Computed values

The (112) facet of Rb₂SbBr₅ [I4mm] was studied in r²SCAN+rVV10, where its specific surface energy equals 0.2 J/m².
Within DFT (r2SCAN), the (112̄0) facet of Chevrel phase CaMo₆S₈ is found to have a ΔE_ads of undissociated CH₄ at the r²SCAN level of -0.25 eV.
Sc₃₁CrAg₃₂ [Im3̄m] was studied in DFT (r2SCAN), where its magnetic moment per atom equals 0.1 μB per atom.
Within DFT (r2SCAN), PdIn2 [Fm-3m] is found to have a rigidity modulus of 27 GPa and a Young's modulus of 73 GPa.